DFT results

mBEEF gives AgTl2CrCl6 in C2/m, no. 12 a theoretical band gap of 1.8 eV.

DFT (PBEsol) predicts that Co3Al in I4/mmm has a theoretical band gap of 0.0 eV.